## gas-phase dissociation HMe-amd → CH3NHC(CH3)NCH2 + H, parent molecule: N,N'-dimethylacetamidine
B2GP-PLYP-D3(BJ)//ωB97X-D3(BJ) results
remark: not checked against measurements
0 K bond dissociation energy: 3.63 eV

## ytterbium-doped wurtzite AlN (4.17% of cation sites), unstressed, one Al46Yb2N48 SQS, uniform polarity inversion across the flat-layer hexagonal state
r2SCAN+rVV10 results
remark: 4f levels left out
transition-state cell volume normalized per cation site: 20.06 Å³
c/a ratio at the transition state: 1.296
calculated energy gap (at the transition state): 3.70 eV

## alpha-quartz SiO2, Mg substituting for Si complexed with F substituting for O, charge -1, C1 symmetry, atom: the defect's F, with 1 Si and 1 Mg as neighbours
r²SCAN results
Si-F-Mg angle: 137 deg

## aqueous cleavage of the Si-F bond of Si(OSiH3)3-F (a cluster model of fluorinated SiO2) by water (helped by NH4⁺), 3 additional explicit water molecules, 1 M etchant, associative mechanism
ωB97M-V/SMD//B3LYP-D4 results
remark: this method missed its lab check
relative electronic energy of the product complex (separated reactants set to zero): -20.9 kJ/mol

## SiCH3 on Mo(110)
rev-vdW-DF2 results
d(Si_ads–Mo_surf), shortest: 2.47 Å
internal C-H bond length of the adsorbate: 1.10 Å
internal C-Si bond length of the adsorbate: 1.89 Å

## a 3-layer stack of GaSe in AbbA BccB AbbA stacking, sites lettered from the bottom, anions in capitals
optB86b-vdW results
remark: not checked against measurements
lattice const. (fixed to the 1L value): 3.773 Å
layer-layer binding energy per vdW interface: 18.71 meV/Å^2
electrostatic potential of the top vacuum region relative to the bottom one: 0.0 mV
vertical 2D polarization (up is positive): 0.000 pC/m

## trisilylamine adsorbed on bare Ta(110), coverage 0.81 per nm², reacted: split into Si3NH3 (on Ta) and 6 × H (on Ta), 6 Si-H bonds opened
r2SCAN+rVV10 results
remark: this method missed its lab check
energy change on reactive adsorption of the gas-phase molecule (negative if exothermic): -10.17 eV

## gas-phase reaction [CrO2Cl2]2 → 2 CrO2Cl2
ωB97M-V//PBE0-D3(BJ) results
remark: not checked against measurements; the dimer is a loose pair
reaction enthalpy for dissociation at 298 K: 5.6 kJ/mol
ΔG_rxn at 298 K and 1 bar: -38 kJ/mol
ΔG_rxn at 500 K and 1 bar: -73 kJ/mol
ΔG_rxn at 700 K and 1 bar: -108 kJ/mol

## chlorine-covered Si(001) with a (2×1) reconstruction, reaction AsH3(g) + Cl* → AsH2* + HCl(g) (exchange with a surface group; the two bonds swap partners) at a surface Si atom, periodic cell with a 2.36 nm² cross section
transition-state theory on HSE06-D3(BJ)//r2SCAN+rVV10 results
remark: not checked against measurements
log10 of the reaction rate per free site (s⁻¹) from the gas phase at 1 Torr and 400 °C: -3.9
log10 of the reaction rate per free site (s⁻¹) from the gas phase at 1 Torr and 600 °C: -2.3
log10 of the reaction rate per free site (s⁻¹) from the gas phase at 1 Torr and 800 °C: -1.3
log10 of the reaction rate per free site (s⁻¹) from the gas phase at 1 Torr and 1000 °C: -0.5

## the gas-phase ion-pair formation e⁻ + NFCl2 → NFCl⁺ + Cl⁻ + e⁻
ωB97M-V//ωB97X-D3(BJ) results
remark: not checked against measurements
thermodynamic energy threshold E_thr at 0 K: 8.58 eV

## H/Si(100)-(2×1) (1 H per dimer atom) vs a-SiO2 (OH density 4.1 nm⁻²), initial uptake of HfCl4 after the inhibitor butylphosphonic acid (100 Pa; a full layer wherever it stays), gas-phase precursor at a pressure of 10 Pa
transition-state theory on r2SCAN+rVV10 (no better than guessing on published processes) results
remark: this method missed its lab check on sticking probabilities; first steps on ideal surfaces, not a film's selectivity; one patch of a glass that a learned potential made; the limits are for a further step that takes 1 s or no time; the slab has a lower form; this approach missed its lab check on selectivity; uptake on SiO2 may be too high
decadic logarithm of the rate of uptake on H-terminated Si normalised to that on SiO2 (lower bound, 150 °C): -20.1
decadic logarithm of the rate of uptake on H-terminated Si normalised to that on SiO2 (lower bound, 250 °C): -17.1
decadic logarithm of the rate of uptake on H-terminated Si normalised to that on SiO2 (lower bound, 350 °C): -15.0
upper bound on log₁₀[r_uptake(H-terminated Si)/r_uptake(SiO2)] at T = 150 °C: -13.7
upper bound on log₁₀[r_uptake(H-terminated Si)/r_uptake(SiO2)] at T = 250 °C: -11.9
upper bound on log₁₀[r_uptake(H-terminated Si)/r_uptake(SiO2)] at T = 350 °C: -10.7

## a bilayer of α-In2Se3 (fourfold side down) on α-In2Se3 (fourfold side up) in AcBbA AbBcA stacking, under a vertical pressure of 1 GPa, sites lettered from the bottom, anions in capitals
LDA results
remark: not checked against measurements; a layer's own planes slip at some shifts, so it may keep its form only by symmetry
energy (enthalpy) relative to AcBbA BcCaB stacking: 155.34 meV per unit cell
distance from the top atomic plane of the lower layer to the bottom atomic plane of the upper layer: 3.540 Å

## HfCl4 adsorbed on bare θ-TaN(0001), ending in Ta, molecularly adsorbed at 1.12 per nm²
r2SCAN+rVV10 results
remark: partly dissociated, with a bond stretched by over 18%; the surface is metastable, as it has a lower form; at best metastable, as a reacted form is lower in r2SCAN+rVV10
deformation energy of the substrate: 0.22 eV
adsorbate strain energy (distortion/interaction analysis): 3.00 eV
interaction energy of the strained adsorbate and surface in the distortion/interaction analysis: -6.84 eV
nonlocal correlation contribution to the adsorption energy (dispersion): -0.79 eV
change in zero-point vibrational energy on adsorption: 0.02 eV
highest adsorbate harmonic frequency: 349 1/cm

## the gas-phase reaction [ZnHF]2 → 2 ZnHF
a collision-limit estimate on ωB97M-V//PBE0-D3(BJ) results
remark: not checked against measurements
log10 of an upper bound on the high-pressure rate constant in s⁻¹ at 200 °C: 2.8
log10 of an upper bound on the high-pressure rate constant in s⁻¹ at 300 °C: 5.1
log10 of an upper bound on the high-pressure rate constant in s⁻¹ at 400 °C: 6.8

## GaCu2Sr in R-3m, monocrystalline with (0001) top facet, current flow in the plane of that facet and normal to [11-20], zero surface specularity
r2SCAN + a Boltzmann size-effect model results
remark: not checked against measurements; its bulk resistivity comes from a calculation that missed its lab check
electrical resistivity at T = 295 K for a square cross-section interconnect line with 5 nm width: 19.2 μΩ cm
electrical resistivity at T = 295 K for a square cross-section interconnect line with 10 nm width: 15.0 μΩ cm
electrical resistivity at T = 295 K for a square cross-section interconnect line with 20 nm width: 12.6 μΩ cm

## NiAs-type NiBi in P63/mmc
r2SCAN + spin-orbit coupling + Boltzmann transport results
remark: the same calculation in r2SCAN missed its lab check
a-axis electron mean free path at 295 K, ρλ/ρ_ph: 7.50 nm
phonon-limited electron mean free path at 295 K along the c axis, calculated as ρλ divided by the phonon-limited resistivity: 7.04 nm
a-axis electron mean free path at 295 K (current-weighted average): 8.56 nm
c-axis electron mean free path at 295 K (current-weighted average): 8.65 nm

## amorphous hydrogenated silicon carbonitride (a-SiCN:H) containing 39 at.% hydrogen (Si36N22C28H54 model), reaction Si-CH3 + H2S → Si-SH + CH4 of one molecule with one Si-CH3 bond, for one 1.87 Å Si–C bond selected for low transition-state energy, attacked Si coordinated by 1 N and 3 C, leaving C by 3 H and 1 Si, at 111°, 111° and 112° to the breaking bond
PBE0-D3(BJ) on r2SCAN+rVV10 geometries results
remark: the glass is a bond-switching model; the highest of 2 saddles; a higher saddle may lie on the way
calculated transition-state band gap at Γ: 5.08 eV

## Ir in Fm-3m, free-standing 1.11 nm thick (111) film, 5 atomic layers
RPBE on rescaled r2SCAN geometries results
remark: this method missed its lab check on elements' work functions
work function: 5.38 eV

## stepped 4H-SiC(000-1) surface with bilayer steps, H-terminated except at the reaction site, reaction C3H8(g) → CH(CH3)2* + H* (dissociative adsorption; CH(CH3)2 goes to the Si atom and H to the C atom) at an atom of a step's edge and a top atom bonded to it (bare Si and bare C), 2.62 nm² slab cell
r2SCAN+rVV10 results
ZPE correction to the activation barrier, relative to the adsorbed state: -0.13 eV
change in the transition-state energy on including ZPE, versus separated reactants: -0.15 eV
ZPE(adsorbed state before reaction) − ZPE(separated reactants): -0.02 eV
zero-point vibrational contribution to the energy of reaction, with the separated reactants as the zero of energy and the product as the final state: -0.01 eV

## bare Cu(111), reaction Hf(OtBu)4 → Hf(OtBu)3* + OtBu* (Hf(OtBu)4 = tetrakis(tert-butoxo)hafnium) at a full inhibitor layer of pyridine (bound by pyridine → C5H4N* + ½ H2; 4.7 per nm²), less one molecule per cell,, 1.48 nm² cell
r2SCAN+rVV10 results
remark: not checked against measurements; a surface atom is drawn up, over an unknown barrier; from a constrained structure, not a true saddle
apparent activation energy relative to the separated reactants: 2.70 eV
E_a from the adsorbed state: 3.67 eV
ΔE_TS = E_TS(with inhibitor) − E_TS(without inhibitor), best site on each surface: 3.73 eV

## polar orthorhombic (Pca21) Hf0.5Zr0.5O2 with Ca on 6.25% of the cation sites and compensating vacancies on 3.12% of the O sites, (001) film at 0% biaxial strain, one quasi-random Hf15Zr15Ca2O62 cell, single domain, axis 1 the long one and 3 along the polarization as counted from fluorite
r2SCAN+rVV10 results
remark: not checked against measurements
C11: 359 GPa
C22: 371 GPa
C33: 375 GPa
C23: 127 GPa
C13: 118 GPa
C12: 147 GPa

## Rh in Fm-3m, exchange of a solute Mg atom with a neighboring Rh vacancy, d = 2.69 Å, Δ(x, y, z) = (0, 0.5, 0.5) in fractional coordinates
r2SCAN + a wind-force scattering model results
remark: this method missed its lab check; its sign is often wrong in transition metals
electron-wind coefficient K = Z*_wind ρ for current along the jump (negative for a push along the electron flow): 26 μΩ cm

## bare TiN(100) surface, reaction Ru(dmbd)(CO)3 → Ru(dmbd)(CO)2* + CO* (Ru(dmbd)(CO)3 = tricarbonyl(2,3-dimethylbutadiene)ruthenium) at a full inhibitor layer of pyridine (bound by pyridine → C5H4N* + ½ H2; 4.5 per nm²), less one molecule per cell,, lateral cell area: 1.78 nm²
r2SCAN+rVV10 results
Bader charge of the reacting Ti atom at the transition state: 1.95 e
Bader charge of the reacting Ru atom at the transition state: 0.80 e
Bader charge of the reacting C atom at the transition state: 1.18 e

## zinc-blende GaSb in F-43m, interstitial Mo
DD-RSH-CAM results
remark: an unsure finite-size correction; a lower state may be missing; spin-orbit coupling matters here, and is left out; less sure for a partly filled d or f shell; this method missed its lab check
(0/1+) thermodynamic transition level above the valence band edge: 0.40 eV
donor ionization energy (0/1+): 0.61 eV